* TiTa3Si2 [Fmm2], +1.5% (001) biaxial strain: HSE06 hybrid DFT (remark: without LO-TO splitting) top zone-centre optical mode 420 cm⁻¹
* MnPd2In [Fm-3m], -0.75% biaxial strain in the (001) plane: DFT (PBEsol) (remark: without LO-TO splitting) top zone-centre optical mode 190 cm⁻¹
* ZrMoS3Te [P3m1]: r2SCAN+D3(BJ) (remark: without LO-TO splitting) top zone-centre optical mode 440 cm⁻¹
* Pt2Si [I4/mmm]: DFT-LDA (remark: without LO-TO splitting) top zone-centre optical mode 348 cm⁻¹